compound & symmetry & case & functional & average DOS within approximately ±0.2 eV of the Fermi level [states/eV per atom] \\
\hline
SrMgCuSi2 & I-4m2 & on the lattice of SrMgAuSi2 & hybrid DFT (HSE06) & 0.190 \\